* triclinic Hf3 O1 Zr1 [P1, No. 1], neutral V(Zr) center (12-fold site), periodic cell with 30 atoms: PBEsol density of states N(E) averaged over approximately EF ± 0.4 eV 0.657 states/eV per atom
* tetragonal Ag1 Hf2 Zn2 [P4/mbm, No. 127], (100) face, slab thickness = 10.0 Å: HSE06 theoretical band gap 0.00 eV
* tetragonal Fe1 Ge1 Ni6 [P4/mmm, No. 123]: vdW-DF2 density of states N(E) averaged over approximately EF ± 0.4 eV 0.880 states/eV per atom, spin polarisation of the electronic states near the Fermi level -32.97 %, largest single-site spin moment (m_max) 2.752 μ_B
* wurtzite ZnSe [P6₃mc, No. 186], Mn(Zn) center, 1 out of 18: PBEsol cell spin magnetic moment 5 μ_B, largest single-site spin moment (m_max) 4.185 μ_B
* D022 NbAl₃, Rh(Nb) center, 1 out of 9: OFR2 density of states N(E) averaged over approximately EF ± 0.4 eV 0.193 states/eV per atom
* rhombohedral Pb1 Se1 Sn1 Te1 [R-3m, No. 166], S(Te) center (next to 6 Sn), 1 out of 8: HSE06 (remark: doubtful: the cells may differ in a second way, such as a distortion that only some of them made, so their differences needn't come from the stated change) theoretical widest band gap in the vicinity of the Fermi level 0.530 eV, theoretical highest occupied to lowest unoccupied eigenvalue gap 0.530 eV
* trigonal Ni1 Rh1 Ru4 [P3m1, No. 156], (11-20) face, slab thickness = 8.0 Å: HSE06 theoretical band gap 0.00 eV
* orthorhombic Ba1 O3 [Aea2, No. 41], P(O) center (5-fold site), P doping level: 16.7%: LDA (remark: doubtful) cell spin magnetic moment 0.366 μ_B, largest single-site spin moment (m_max) 0.036 μ_B